Calculated properties

With rev-vdW-DF2//r²SCAN+rVV10, we obtain for the reaction O-H* + BCl3 → O-BCl2* + HCl (first ligand exchange) on hydroxylated monoclinic HfO2(-111) surface bearing 2.3 terminal OH, 2.3 bridging OH and 2.3 H2O per nm² (1.31 nm² cell) (remark: not checked against measurements; other bonds change too) a reaction energy from separated reactants to separated products of -1.53 eV. With HSE06-D3(BJ)//r²SCAN+rVV10 with a ωB97M-V cluster correction, we obtain for the etch step (*Si)3SiH + Br(g) → (*Si)3Si• + HBr(g) (Br• taking H) on (111)-oriented silicon in which every top surface atom carries one H atom (1.15 nm² cell) (remark: not checked against measurements; without the halogen atom's spin-orbit coupling) a reaction energy from separated reactants to separated products of -0.32 eV. Calculations on the etch step (*O)SiF3 + HCl(g) + H2O(g) → *OH + H2O(g) + SiClF3(g) (HCl breaking the last Si-O back bond, with H2O as the proton's relay; once the site has reacted with 2 HF) on α-cristobalite SiO2(101) with 4.9 single silanols per nm² (1.63 nm² cell) with r²SCAN+rVV10 (remark: not checked against measurements) yield a reaction energy from separated reactants to separated products of 0.51 eV, an energy of reaction for the most favourable site examined, with reactants and products at infinite separation of 0.36 eV, an energy of the adsorbed products relative to the separated reactants of -0.40 eV and an energy required to desorb both gaseous products of 0.91 eV. With RPBE//rev-vdW-DF2, we obtain for AlH(CH3)2* → AlH(CH3)* + CH3* over Al3Sc(111) terminated by Al and Sc, CH3 precoverage 8.6 nm⁻² (1.16 nm² cell) (remark: this method puts whole depositions too far uphill; the layer rearranges into a higher form than its reference, and a lower one may exist) a reaction energy with each species adsorbed separately of 1.85 eV. Calculations on the surface reaction SiICH3(ad) → CH3(ad) + SiI(ad) on Si-terminated TiSi2(021) (C49 phase, axis order a < c < b) with optB88-vdW//rev-vdW-DF2 (remark: not checked against measurements) yield a reaction energy with each species adsorbed separately of -0.35 eV. Calculations on the reaction Si2Cl6 → SiCl3* + SiCl3* (dissociative adsorption; SiCl3 = trichlorosilyl) on bare GaN(10-10) (0.99 nm² cell) with HSE06-D3(BJ)//r²SCAN+rVV10 (remark: not checked against measurements) yield a product energy relative to the isolated reactants of -3.44 eV. Calculations on the reaction Si-O + HBr → Si-Br + H-O of one molecule with one Si-O bond in organosilicate glass (SiCOH) with CH3/Si = 1/3 (Si30C10O55H30 model) (at one 1.65 Å bond picked for a low transition state, with the attacked Si bonded to 3 O and 1 C, and the leaving O to 2 Si at an angle of 122° to the bond) with rev-vdW-DF2 on r²SCAN+rVV10 geometries (remark: the same calculation in r2SCAN+rVV10 missed its lab check on reaction energies; the glass is a bond-switching model) yield an energy of the product minus that of the free molecule plus the empty glass of 0.27 eV. Calculations on the reaction Mo(NH2)(PF3)2* → Mo(PF3)2* + NH2* on Mo/N-terminated β-Mo2N(001) with r²SCAN+rVV10//rev-vdW-DF2 (remark: this method puts whole depositions too far uphill) yield a reaction energy with each species adsorbed separately of 0.24 eV. With optB88-vdW//rev-vdW-DF2, we obtain for the reaction SiH3N(C(CH3)(NCH3))(CH3)* → Me-amd* + SiH3* on Co/Si-terminated CoSi2(110) (Me-amd: N,N'-dimethylacetamidinate) (remark: not checked against measurements) a reaction energy with each species adsorbed separately of -1.51 eV. With rev-vdW-DF2, we obtain for the surface step cyclo-CCHCH2CH2CHCHCHCH* → cyclo-CCHCH2CHCHCHCHCH* + H* on θ-CuAl2(101) (Al/Cu termination) (remark: not checked against measurements) a reaction energy with each species adsorbed separately of 0.22 eV. Calculations on the etch step (*Cl)2(*PH)GaCl → the surface without it + GaCl3(g) (GaCl3 leaving; once the site has reacted with 3 HCl) on bare GaP(110) (1.25 nm² cell) with r²SCAN+rVV10 (remark: not checked against measurements) yield a reaction energy with the separated products as the final state of 1.86 eV. Calculations on the reaction Ru(CH2CHCHCH2)(PhEt)* → Ru(CH2CHCHCH)(PhEt)* + H* on Ru(0001) (PhEt: ethylbenzene) with r²SCAN+rVV10//rev-vdW-DF2 (remark: this method puts whole depositions too far uphill; a bond is so stretched that an adsorbate may be little more than its pieces) yield a reaction energy with each species adsorbed separately of -0.77 eV. Calculations on the reaction Si-O + HBr → Si-Br + H-O of one molecule with one Si-O bond in HfSiO4 glass (at one 1.62 Å bond picked as typical, with the attacked Si bonded to 4 O, and the leaving O to 2 Si at an angle of 138° to the bond) with r²SCAN+rVV10 (remark: this method missed its lab check on reaction energies; a learned potential made the glass; other bonds change too; the search is unsure in glasses with a metal) yield an energy of the product minus that of the free molecule plus the empty glass of 0.69 eV. Calculations on the elementary step CoCl2* → CoCl* + Cl* on CoSi(100) (Co/Si termination, CH3 precoverage 6.8 nm⁻²) (1.17 nm² cell) with RPBE//rev-vdW-DF2 (remark: this method puts whole depositions too far uphill; the layer rearranges into a higher form than its reference, and a lower one may exist) yield a reaction energy with each species adsorbed separately of -0.33 eV. Calculations on the elementary step SiH4* + I* → SiH3* + HI* on HfSi(210) with Si termination (b < c < a setting) with rev-vdW-DF2 (remark: not checked against measurements) yield a reaction energy with each species adsorbed separately of 1.27 eV. Calculations on the reaction SiH2Cl2* → SiHCl2* + H* on Si-terminated PtSi(011) (axes b < a < c) precovered with 3.8 CH2CHCH2 per nm² (1.58 nm² cell) with r²SCAN+rVV10//rev-vdW-DF2 (remark: not checked against measurements) yield a reaction energy with each species adsorbed separately of -0.63 eV.